DFT results

Calculations on the reaction O-H* + Ru(EtCp)2 → O-Ru(EtCp)* + EtCpH (Ru(EtCp)2 = bis(ethylcyclopentadienyl)ruthenium) at a full inhibitor layer of methanesulfonic acid (bound by MeSO3H + OH* → CH3SO3* + H2O; 3.4 per nm²) on amorphous SiO2 with 4.1×10¹⁴ OH/cm² (supercell area of 1.45 nm²) with rev-vdW-DF2//r2SCAN+rVV10 (remark: not checked against measurements; one patch of a glass that a learned potential made; the slab has a lower form) yield an overall energy change of reaction from isolated reactants to isolated products of 1.77 eV. With rev-vdW-DF2, we obtain for the reaction Al(CH3)3* + RuCl4* → Al(CH3)3Cl* + RuCl3* on Ru(0001) (remark: this method puts whole depositions too far uphill; a bond is so stretched that an adsorbate may be little more than its pieces) a ΔE_rxn (species adsorbed separately) of -0.34 eV. With RPBE//r2SCAN+rVV10, we obtain for the reaction Ru(chd)(CO)3 → Ru(chd)(CO)2* + CO* (Ru(chd)(CO)3 = tricarbonyl(1,3-cyclohexadiene)ruthenium) on Mo(110) (clean surface) (supercell area of 1.12 nm²) (remark: not checked against measurements) a reaction energy with the products still adsorbed, referenced to the separated reactants of -2.54 eV. Calculations on the reaction O-H* + Mo(cht)(CO)3 → O-Mo(CO)3(cht·H)* (Mo(cht)(CO)3 = tricarbonyl(cycloheptatriene)molybdenum) on TiN(111) with θ(O) = 1 at the next N sites and θ(H) = 1/3 on top of the O (supercell area of 0.93 nm²) with RPBE//r2SCAN+rVV10 (remark: not checked against measurements; a structure isn't fully relaxed) yield an adsorbed-product state energy with respect to the isolated reactants (with annealing of the surface) of 1.13 eV. Calculations on the dissociation of adsorbed HCO into adsorbed CH and O on Rh(211) with RPBE//rev-vdW-DF2 (remark: not checked against measurements) yield a ΔE_rxn (species adsorbed separately) of -0.50 eV.